Mn2Co4GaAl (P4/mmm) by r²SCAN → max. atomic moment 2.96 μB, volume magnetization μ$_{0M}$ 1.09 T, magnitude of the spin polarisation of the Fermi-level density of states 23 %, magnetic energy difference ΔE = E$_{other}$ − E$_{FM}$ (lowest-energy other order) 38 meV per magnetic atom
MnCl2 (P-1) by PBE → max. atomic moment 4.33 μB, volume magnetization μ$_{0M}$ 0.00 T, magnetic energy difference ΔE = E$_{other}$ − E$_{FM}$ (lowest-energy other order) -44 meV per magnetic atom
Ir$_2$EuB (No. 227) by r²SCAN → max. atomic moment 6.57 μB, volume magnetization μ$_{0M}$ 1.09 T, magnitude of the spin polarisation of the Fermi-level density of states 32 %, magnetic energy difference ΔE = E$_{other}$ − E$_{FM}$ (lowest-energy other order) 4 meV per magnetic atom
Al$_3$Fe$_5$ (No. 139) by r²SCAN → max. atomic moment 2.76 μB, volume magnetization μ$_{0M}$ 1.38 T, magnitude of the spin polarisation of the Fermi-level density of states 51 %, magnetic energy difference ΔE = E$_{other}$ − E$_{FM}$ (lowest-energy other order) 9 meV per magnetic atom